Calculated properties

crystal & space group & method & remark & bulk modulus [GPa] \\
\hline
Ca1 Ga2 Zn1 & R-3m & PET-OMAD-S (machine-learned potential) & - & 49 \\
Fe1 Mn2 Sn1 & F-43m & PBEsol & doubtful & 155 \\
Al2 As5 Ga1 In2 & I-4m2 & PET-OMAD-S (machine-learned potential) & - & 61 \\
C2 N2 Nb1 Zr3 & P-6m2 & PET-OMAD-S (machine-learned potential) & - & 236 \\
Al2 Ga1 Ge3 P3 S3 & P31m & HSE06+D3(BJ) & - & 43 \\
Ti3MnFe2 & P4/mmm & PET-OMat-S (machine-learned potential) & - & 179 \\
Ge1 Si2 Y2 & Immm & PET-MAD-S 1.6 (machine-learned potential) & - & 75 \\
Ag1 Al2 Cu1 Ni4 & Cmmm & PBEsol & - & 179 \\
KBC & P63/mmc & SevenNet-0 (machine-learned potential) & doubtful: it relaxed to a cell whose proportions differ from the given one's by over 8% & 112 \\
Hf2 N4 Nb1 Zr1 & P-6m2 & PBEsol & - & 288 \\
Ba1 Pt2 Zn4 & I4/mmm & MACE-MPA-0 (machine-learned potential) & - & 90 \\
As1 I1 Li6 O5 & F-43m & vdW-DF2 & - & 53 \\